magnesium mercury oxide Mg3HgO4 in Pmn21 / r2SCAN / calculated VBM–CBM gap 1.7 eV
Cd8P32PdSi16Zn7 in I-4 / r2SCAN / density ρ 3.76 g cm⁻³ / E_compound − E_competing phases 30 meV per atom / crystal binding energy relative to isolated atoms 3.54 eV/atom
intermetallic Ni13In9 in C2/m / PBEsol / formation enthalpy -0.1 eV/atom
intermetallic Re3Fe in I4/mmm / r2SCAN / cell volume per atom 14 A^3/atom
Ag2CdSSe3Si in Cm, Cd interstitial (Cd_i) / r²SCAN+rVV10, against HSE06's band edges / donor depth below Ec 0.40 eV / deepest defect level measured from the nearest band edge 0.56 eV
mullite-type Al5BO9, (010)-oriented surface / r2SCAN (remark: a learned potential puts a cut that couldn't be used 0.18 J/m² lower) / EA (semi-local DFT) 3.12 eV / ionisation potential from a semi-local functional 8.75 eV
F2NaO2V in P21 / r2SCAN / density ρ 3.16 g cm⁻³ / E_compound − E_competing phases -26 meV per atom / crystal binding energy relative to isolated atoms 5.00 eV/atom
marcasite-type OsP2 / r²SCAN+rVV10 / G 174 GPa / elastic modulus 416 GPa
Cr23C6-type Fe23B6 in Fm-3m / r2SCAN / formation enthalpy -0.1 eV/atom
SeSi in Pnma / r²SCAN+rVV10 / density ρ 4.06 g cm⁻³ / E_compound − E_competing phases 404 meV per atom / crystal binding energy relative to isolated atoms 3.73 eV/atom
potassium iron fluoride KFeF4 in Cmcm, (010)-oriented surface / r²SCAN+U / VBM depth below vacuum 6.8 eV
chromium titanium nitride CrTi15N16 in Im-3m / PBEsol / cell volume per atom 9 A^3/atom